Computed values

Mo₂RhCo (P4/mmm, no. 123), Nb substituting for Mo, sublattice concentration 1/16
functional: DFT-r2SCAN
density of states within about 0.4 eV of the Fermi level: 0.667 states/eV per atom

Ta3MoS6Se2 (Imm2)
functional: r²SCAN+D3(BJ)
density of states within about 0.4 eV of the Fermi level: 0.497 states/eV per atom